* AgYCaS3 (space group C2/m), selenium replacing sulfur (next to 4 Ag and 2 Y), 1 in 18: r2SCAN energy of substitution 0.4 eV
* SnIrSe (space group P2_1/c), phosphorus replacing tin, 1 in 12: HSE06 (remark: doubtful: it includes the strain energy of another functional's geometry) energy of substitution 1.0 eV
* AuCu6Sn5 (space group P-6m2), Mn substituting for Cu (site 1 of 3), 1 in 18: optB88-vdW (remark: doubtful: it includes the strain energy of another functional's geometry) energy of substitution 0.4 eV
* Na4MgGe2Se6 (space group C2), K substituting for Na (site 4 of 4), 1 in 8: MS-PBEl (remark: doubtful: it includes the strain energy of another functional's geometry) energy of substitution 0.1 eV
* CV2 (space group P-3m1), Ag substituting for V, 1 in 18: r2SCAN+SOC (remark: doubtful: it includes the strain energy of another functional's geometry) energy of substitution 3.7 eV
* Zr3CuAl3Si2 (space group P31m), Pb substituting for Al, 1 in 9: N12 (remark: doubtful: it includes the strain energy of another functional's geometry) energy of substitution 2.2 eV
* CdCu2SiS3Se (space group Cm), chlorine replacing sulfur (site 1 of 2), 1 in 12: HSE06 (remark: doubtful: it includes the strain energy of another functional's geometry) energy of substitution 1.8 eV
* Ga2O3 (space group R3m), silicon replacing gallium (5-fold site), 1 in 14: LDA (remark: doubtful: it includes the strain energy of another functional's geometry) energy of substitution -1.3 eV